Computed values

[HSE06] (1 0 0) Ce1 Co1 Ge3 surface in I4mm, 10.6 Å film (remark: doubtful): mean density of states in a window of roughly ±0.2 eV centred on EF = 0.460 states/eV per atom
[r²SCAN+D4+SOC] Bi3 Te4 in R-3m, atomically thin sheet, 1 layer: mean density of states in a window of roughly ±0.2 eV centred on EF = 0.419 states/eV per atom
[HSE06] (10-10) Al1 Sb2 Y6 surface in P-62m, 7.1 Å film: mean density of states in a window of roughly ±0.2 eV centred on EF = 0.724 states/eV per atom
[r2SCAN] (1 0 1) Bi1 F2 Sr2 surface in I4/mmm, 11.6 Å film (remark: doubtful): mean density of states in a window of roughly ±0.2 eV centred on EF = 0.123 states/eV per atom
[HSE06] (11-20) Au1 Ba1 Ge1 surface in P-6m2, 8.9 Å film: mean density of states in a window of roughly ±0.2 eV centred on EF = 0.823 states/eV per atom
[r²SCAN+SOC] (1 1 0) Al1 Ir2 Zn1 surface in Fm-3m, 8.5 Å film: mean density of states in a window of roughly ±0.2 eV centred on EF = 0.542 states/eV per atom
[HSE03] ZrNb2Mo in P4/mmm, (110) surface, 6.8 Å film: mean density of states in a window of roughly ±0.2 eV centred on EF = 1.019 states/eV per atom
[PBEsol] (0 0 1) Co1 Cr1 P2 surface in P2_1/m, 5.8 Å film: mean density of states in a window of roughly ±0.2 eV centred on EF = 0.713 states/eV per atom, spin polarization near the Fermi level = -12.87 %, largest single-site spin moment (m_max) = 0.725 Bohr magnetons
[PBEsol] (0 1 0) Cu1 Sc3 surface in Immm, 4.8 Å film: mean density of states in a window of roughly ±0.2 eV centred on EF = 2.035 states/eV per atom
[optB86b-vdW] hexagonal magnesium diboride: mean density of states in a window of roughly ±0.2 eV centred on EF = 0.234 states/eV per atom, mean Fermi velocity ⟨vF⟩ = 8.282 10⁵ m/s
[N12] Ta3Mo2 in I4/mmm: mean density of states in a window of roughly ±0.2 eV centred on EF = 0.902 states/eV per atom
[WC] (1 1 0) Al1 Mn1 Pt1 Rh1 surface in F-43m, 6.4 Å film: mean density of states in a window of roughly ±0.2 eV centred on EF = 0.678 states/eV per atom, spin polarization near the Fermi level = -1.99 %, largest single-site spin moment (m_max) = 3.796 Bohr magnetons
[r2SCAN] (1 1 0) Al4 Ni3 Ru1 surface in P4/mmm, 10.4 Å film: mean density of states in a window of roughly ±0.2 eV centred on EF = 0.406 states/eV per atom
[HSE06] Nb3 Ti3 Zr1, (001)-oriented film, about 15 Å thick (on the ordered crystal's own axes), with Hf for the outermost Zr: mean density of states in a window of roughly ±0.2 eV centred on EF = 1.038 states/eV per atom
[PBEsol] (0 0 1) Au1 Ba4 Pd1 surface in C2/c, 6.4 Å film: mean density of states in a window of roughly ±0.2 eV centred on EF = 1.003 states/eV per atom
[LDA] (0 1 0) Au4 Cu1 Pd3 surface in C2/m, 6.0 Å film (remark: doubtful): mean density of states in a window of roughly ±0.2 eV centred on EF = 0.779 states/eV per atom
[r²SCAN+SOC] TaSn2 in I4/mcm, (101) surface, 8.6 Å film: mean density of states in a window of roughly ±0.2 eV centred on EF = 0.453 states/eV per atom
[LDA] (1 1 0) Cu1 Ni2 W1 surface in P4/mmm, 5.6 Å film: mean density of states in a window of roughly ±0.2 eV centred on EF = 0.612 states/eV per atom
[r2SCAN] (1 0 0) Au2 Sn1 Sr1 Zn1 surface in I-4m2, 8.8 Å film: mean density of states in a window of roughly ±0.2 eV centred on EF = 0.405 states/eV per atom
[r2SCAN] (10-10) Cu1 Ni3 Y2 surface in P6_3/mmc, 4.4 Å film: mean density of states in a window of roughly ±0.2 eV centred on EF = 0.884 states/eV per atom
[r2SCAN] (0 1 0) Ni1 Ti1 surface in Pnma, 6.1 Å film: mean density of states in a window of roughly ±0.2 eV centred on EF = 1.209 states/eV per atom
[vdW-DF-C09] S6 Ta1 Zr2 in C2/m: mean density of states in a window of roughly ±0.2 eV centred on EF = 0.341 states/eV per atom
[r²SCAN+SOC] (1 0 0) Ag3 Pd1 surface in Pmmn, 4.7 Å film: mean density of states in a window of roughly ±0.2 eV centred on EF = 0.343 states/eV per atom
[PBEsol] BaNiGe2 in R-3m, (11-20) surface, 4.1 Å film: mean density of states in a window of roughly ±0.2 eV centred on EF = 0.850 states/eV per atom